1. reaction Ru(dmbd)(CO)2* → Ru(dmbd)(CO)* + CO* on Ru(0001), dmbd: 2,3-dimethylbutadiene: harmonic transition-state theory on RPBE//rev-vdW-DF2 log10 k_f(200 °C) in s⁻¹ 13.0, log10 k_f(300 °C) in s⁻¹ 13.1, log10 k_f(400 °C) in s⁻¹ 13.1, log10(k_rev/s⁻¹) at 300 °C, per site at unit coverages 11.4
2. dissociation of adsorbed CHCHO into adsorbed C2H2 and O on Mo(111): harmonic transition-state theory on rev-vdW-DF2 (remark: this method missed its lab check on barriers) log10 k_f(200 °C) in s⁻¹ 6.5, log10 k_f(300 °C) in s⁻¹ 7.6, log10 k_f(400 °C) in s⁻¹ 8.4, log10(k_rev/s⁻¹) at 300 °C, per site at unit coverages -3.8
3. dissociation of adsorbed CH3CH2CH2CH2 into adsorbed CH3CH2CHCH2 and H on Rh(211): harmonic transition-state theory on rev-vdW-DF2 (remark: this method missed its lab check on barriers) log10 k_f(200 °C) in s⁻¹ 12.9, log10 k_f(300 °C) in s⁻¹ 12.8, log10 k_f(400 °C) in s⁻¹ 12.8, log10(k_rev/s⁻¹) at 300 °C, per site at unit coverages 7.6
4. the reaction AlH2(N(CH3)3)* → AlH(N(CH3)3)* + H* on Ir(111): harmonic transition-state theory on RPBE//rev-vdW-DF2 log10 k_f(200 °C) in s⁻¹ 12.3, log10 k_f(300 °C) in s⁻¹ 12.5, log10 k_f(400 °C) in s⁻¹ 12.6